{"formula": "ZnO (zinc monoxide)", "case": "lead at the zinc position, neutral, 1e20 defects/cm³", "xc": "r²SCAN + T-matrix and Boltzmann transport", "remark": "this method missed its lab check; the longest shear waves are probably too slow", "average phonon-defect relaxation rate 1/τ at 0.5 THz, force-constant change only [ns⁻¹]": 0.088, "average phonon-defect relaxation rate 1/τ at 1 THz, force-constant change only [ns⁻¹]": 1.8}
{"formula": "monoclinic gallium sesquioxide", "case": "palladium at the gallium position, octahedral Ga site, charge +1, no free-carrier scattering, 1e20 defects/cm³", "xc": "r²SCAN + T-matrix and Boltzmann transport", "remark": "this method missed its lab check on dopants that give free carriers; the defect's scattering is probably a little low", "average phonon-defect relaxation rate 1/τ at 1.5 THz, force-constant change only [ns⁻¹]": 0.55, "average phonon-defect relaxation rate 1/τ at 2 THz, force-constant change only [ns⁻¹]": 2.1, "average phonon-defect relaxation rate 1/τ at 3 THz, force-constant change only [ns⁻¹]": 8.8, "average phonon-defect relaxation rate 1/τ at 4 THz, force-constant change only [ns⁻¹]": 32, "average phonon-defect relaxation rate 1/τ at 6 THz, force-constant change only [ns⁻¹]": 50}